First-principles data

formula	symmetry	functional	conduction band edge spin splitting (HSE06+G0W0 with SOC) [eV]	energy of the lowest unoccupied d state above the CBM (G0W0 on HSE06, with SOC) [eV]
Li4NbO5	C2/c	spin-polarised G0W0@HSE06 (with r²SCAN+U's spin-orbit coupling added)	2.81	2.80